First-principles data

## Fe₅Ga₆Mn (space group Immm, #71)
PET-OMat-S (machine-learned potential) results
remark: not the ground state
lowest optical-branch frequency at the BZ center (negative for an imaginary mode): 92.37 1/cm

## MgCdZn3Se5 (space group Imm2)
PET-MAD-S 1.6 (machine-learned potential) results
lowest optical-branch frequency at the BZ center (negative for an imaginary mode): 40.52 1/cm

## Au2CuZrTe4 (space group I-42m)
PET-MAD-S 1.6 (machine-learned potential) results
lowest optical-branch frequency at the BZ center (negative for an imaginary mode): 20.47 1/cm

## Co2Pd2Pt3 (space group Imm2)
EAM (force field) results
lowest optical-branch frequency at the BZ center (negative for an imaginary mode): 48.92 1/cm

## ordered Ga₂Te₀.₇₅Se₀.₂₅ (space group Amm2, #38)
MACE-MPA-0 (machine-learned potential) results
lowest optical-branch frequency at the BZ center (negative for an imaginary mode): -73.88 1/cm

## Pb₃S₂Se₂Sn (space group Pmm2, #25)
PET-OMAD-S (machine-learned potential) results
lowest optical-branch frequency at the BZ center (negative for an imaginary mode): -96.70 1/cm

## Bi₂Ca₄O₂Pb (space group Pmm2, #25)
AM05 results
lowest optical-branch frequency at the BZ center (negative for an imaginary mode): 47.33 1/cm

## Ag₂I₆Ir (space group R3̄, #148)
rVV10 results
lowest optical-branch frequency at the BZ center (negative for an imaginary mode): 32.14 1/cm

## AlCoNi₅ (space group I4mm, #107)
PET-OMat-S (machine-learned potential) results
lowest optical-branch frequency at the BZ center (negative for an imaginary mode): 101.9 1/cm

## Cd₂Hg₅S₄Se₃ (space group R3m, #160)
Stillinger-Weber (force field) results
lowest optical-branch frequency at the BZ center (negative for an imaginary mode): 23.29 1/cm

## Sr3CaO (space group Pm-3m)
PET-OMat-S (machine-learned potential) results
lowest optical-branch frequency at the BZ center (negative for an imaginary mode): -108.6 1/cm

## F₆TiY (space group Fm3̄m, #225)
SevenNet-l3i5 (machine-learned potential) results
lowest optical-branch frequency at the BZ center (negative for an imaginary mode): 23.61 1/cm

## Au₂CoIn₂ (space group P3m1, #156)
PET-OMat-S (machine-learned potential) results
lowest optical-branch frequency at the BZ center (negative for an imaginary mode): 64.10 1/cm

## Ti6NbAl5 (space group Cmmm)
SevenNet-l3i5 (machine-learned potential) results
remark: doubtful: it relaxed to a cell whose proportions differ from the given one's by over 8%
lowest optical-branch frequency at the BZ center (negative for an imaginary mode): -79.09 1/cm

## C₈H₁₂ (space group C2/c, #15), pressure: 6 GPa
r²SCAN+D3(BJ) results
lowest optical-branch frequency at the BZ center (negative for an imaginary mode): 111.2 1/cm

## MnNi5 (space group Cmmm)
MACE-MPA-0 (machine-learned potential) results
lowest optical-branch frequency at the BZ center (negative for an imaginary mode): 159.3 1/cm

## AgBr₄Ca (space group I4/mcm, #140)
SevenNet-l3i5 (machine-learned potential) results
lowest optical-branch frequency at the BZ center (negative for an imaginary mode): 26.80 1/cm

## Co₂LaP (space group Cmmm, #65)
MACE-MPA-0 (machine-learned potential) results
lowest optical-branch frequency at the BZ center (negative for an imaginary mode): 87.02 1/cm

## Au₆CdInSc₈ (space group C2/m, #12)
PET-OMAD-S (machine-learned potential) results
lowest optical-branch frequency at the BZ center (negative for an imaginary mode): 23.51 1/cm

## AuCu₃Li₆ (space group C2, #5)
SevenNet-l3i5 (machine-learned potential) results
lowest optical-branch frequency at the BZ center (negative for an imaginary mode): 36.23 1/cm

## CInMoNb (space group P3̄m1, #164)
SevenNet-l3i5 (machine-learned potential) results
lowest optical-branch frequency at the BZ center (negative for an imaginary mode): 52.33 1/cm

## cubic perovskite NaNbO₃, pressure: 4 GPa
PET-OMat-S+D3(BJ) (machine-learned potential) results
lowest optical-branch frequency at the BZ center (negative for an imaginary mode): -150.7 1/cm

## AgCu₂S₈Sn₃ (space group R3̄m, #166)
PET-OMat-S (machine-learned potential) results
lowest optical-branch frequency at the BZ center (negative for an imaginary mode): 51.63 1/cm

## La5P4Sb (space group C2/m)
PET-OMat-S (machine-learned potential) results
lowest optical-branch frequency at the BZ center (negative for an imaginary mode): 68.16 1/cm

## CuIr₈ (space group I4/mmm, #139)
DFT (PBEsol) results
lowest optical-branch frequency at the BZ center (negative for an imaginary mode): 108.8 1/cm

## Al₄Rh₅Tl (space group P4/mmm, #123)
DFT (PBEsol) results
lowest optical-branch frequency at the BZ center (negative for an imaginary mode): 49.96 1/cm

## GaLaZn (space group Ima2, #46)
PET-OMat-S (machine-learned potential) results
lowest optical-branch frequency at the BZ center (negative for an imaginary mode): 64.91 1/cm

## Ca₃Ir₂O₆ (space group R3̄c, #167)
MACE-MPA-0 (machine-learned potential) results
lowest optical-branch frequency at the BZ center (negative for an imaginary mode): 28.13 1/cm

## ordered Ge₀.₅Sn₀.₅S₀.₇₅Se₀.₂₅ (space group R3̄m, #166)
PET-OMAD-S (machine-learned potential) results
lowest optical-branch frequency at the BZ center (negative for an imaginary mode): -66.83 1/cm

## Ti3Mo4 (space group I4/mmm)
DFT (PBEsol) results
lowest optical-branch frequency at the BZ center (negative for an imaginary mode): 75.49 1/cm

## ordered In₀.₅Ga₀.₅As (space group P3m1, #156), keeping the InGaSb₂ lattice
DFT (LDA) results
lowest optical-branch frequency at the BZ center (negative for an imaginary mode): 55.79 1/cm

## LaLuCl2Br4 (space group C2)
SevenNet-l3i5+D3(BJ) (machine-learned potential) results
lowest optical-branch frequency at the BZ center (negative for an imaginary mode): 12.15 1/cm